Calculated properties

La₂PtSi₂ in C2/m, neutral vacancy on the Si sublattice (9-fold site), simulation box of 30 atoms by r2SCAN => largest shift of a host atom 0.260 Å
Li₂PdI₆, two-dimensional crystal by PBEsol => ionization potential 6.04 eV
NaLiTaNbTe₄ in C2/m by PET-MAD-S 1.6 (machine-learned potential) => transverse speed of sound in a polycrystal 2.137 km/s, elastic Debye temperature 244.0 K
Nb₂SSe₃ in P6̄m2, neutral vacancy on the S sublattice, simulation box of 36 atoms by r2SCAN+D3(BJ) => density of states within about 0.4 eV of the Fermi level 0.629 states/eV per atom
GaAlP₂ in P2₁/m by PET-OMAD-S (machine-learned potential) => formation energy -0.30 eV per atom
Bi2Al4O9 in Pbam, Zn substituting for Al (6-fold site), 1 in 8 by HSE06 (remark: doubtful: it includes the strain energy of another functional's geometry) => substitution energy 6.94 eV
WPd₈ in I4/mmm by mBEEF (remark: doubtful: it includes the strain energy of another functional's geometry) => formation energy -0.13 eV per atom
TiTaNbRh in P4mm by PBEsol => volume 16.1 Å³ per atom
Ta₂NbWSi₈ in P2/m by r2SCAN => lattice constant a 6.536 Å, lattice constant b 3.244 Å, lattice constant c 8.698 Å
scheelite-type barium molybdate, substitutional Co on the Mo site, sublattice concentration 1/4 by DSH (remark: doubtful: the run may have ended in a false, metastable or unconverged electronic or spin state) => calculated widest gap near the Fermi level 4.053 eV, calculated gap between filled and empty levels 4.053 eV, largest spin moment on one atom 3.331 μB [observed: undoped BaMoO4 (scheelite, I41/a): optical gap 4.47 eV (powder, ball-milled 30 min at 850 rpm, crystallite size 27 nm, UV-Vis absorption)]
TiNb₄WC₄ in P1̄ by HSE06 => density of states within about 0.4 eV of the Fermi level 0.315 states/eV per atom
La₆Pd₉Au₃Si₂Sb₁₀ in P2, two solute atoms far from each other by PBEsol => density of states within about 0.4 eV of the Fermi level 0.362 states/eV per atom
TaNbGa in Fmm2 by r2SCAN => density 11.15 g/cm³, mean distance to the nearest neighbour 2.816 Å, mean distance from Nb to its 10 nearest neighbours 2.844 Å, mean distance from Ta to its 10 nearest neighbours 2.844 Å
FeAl in Pm-3m, Hg substituting for Al, 25% Hg by r2SCAN+rVV10 => net spin moment of the cell 9.196 μB, largest spin moment on one atom 2.509 μB
MgZn₃STe₃ in Amm2 by r2SCAN => lattice constant a 4.259 Å, lattice constant b 8.533 Å, lattice constant c 12.07 Å
La₃RuTe in C2/m, (010) slab, 8.6 Å thin film by N12 => density of states within about 0.2 eV of the Fermi level 0.851 states/eV per atom
RbTlClBr in P4/mmm, neutral Rb interstitial, 32-atom cell by PBEsol (remark: doubtful: the moment doesn't fit the electron count, so bands are partly filled on this k-mesh) => net spin moment of the cell 0.750 μB, largest spin moment on one atom 0.070 μB
In2Sn in C2/m, (001) surface, 13.0 Å film by BEEF-vdW => work function 4.21 eV
HfNi₂As₂ in P3̄m1, substitutional Cu on the Ni site, sublattice concentration 1/12 by LDA => density of states within about 0.4 eV of the Fermi level 0.593 states/eV per atom
ZrMn2B2 in I4/mmm, neutral Zr vacancy, 25-atom cell by r2SCAN => mean outward shift of the defect site's first shell of neighbours 0.005 Å, largest shift of a host atom 0.063 Å
Sc2Te3 in R-3c by SevenNet-l3i5+D3(BJ) (machine-learned potential) => shear modulus (Hill average) 15.29 GPa, Young's modulus (Hill average) 41.55 GPa, elastic constant C11 67.16 GPa, elastic constant C12 34.81 GPa, elastic constant C13 41.98 GPa, elastic constant C33 70.98 GPa
magnesium sesquicarbide in C2/m, (010) slab, 14.0 Å thin film by r2SCAN+rVV10 => electron affinity 2.26 eV
Hf6ZnSn2, (10-10) film, about 13 Å thick (on the ordered crystal's own axes), with Sb for the outermost Sn by r2SCAN => density of states within about 0.2 eV of the Fermi level 0.838 states/eV per atom
Au₆ZnGa in C2/m by PBEsol (remark: doubtful) => density of states within about 0.4 eV of the Fermi level 0.268 states/eV per atom
NbPt₃S₈ in P3̄m1 by r2SCAN+D3(BJ) => formation energy -0.60 eV per atom
Nb₂Pt₂Ag₅Pd₃ in Cm by r2SCAN+rVV10+SOC => formation energy -0.15 eV per atom
Ca₃Al₂P₄ in C2/c, substitutional Pb on the Al site, sublattice concentration 1/8 by DSH => calculated widest gap near the Fermi level 0.789 eV, calculated gap between filled and empty levels 0.705 eV, net spin moment of the cell 1 μB, largest spin moment on one atom 0.122 μB
NiCuAl2 in Cm, neutral Al vacancy (next to 9 Al and 3 Ni), 36-atom cell, from the pure elements by PBEsol => formation energy 1.51 eV
CsCdTlCl6 in P312 by r2SCAN+D3(BJ)-ATM => mean electron effective mass 1.21 electron masses
ScV₂ in I4/mmm, (110) slab, 9.0 Å thin film by r2SCAN => mean distance to the nearest neighbour 2.506 Å, distance between the film's outermost nuclei 7.188 Å, shortest distance between two atoms 2.316 Å
BaMg2PtAu in I4mm, neutral C interstitial, 25-atom cell by r2SCAN => largest shift of a host atom 0.281 Å
Y3Rh9Sn3Si2 in P-62m, neutral Rh vacancy (12-fold site), 34-atom cell by mTASK => density of states within about 0.4 eV of the Fermi level 0.275 states/eV per atom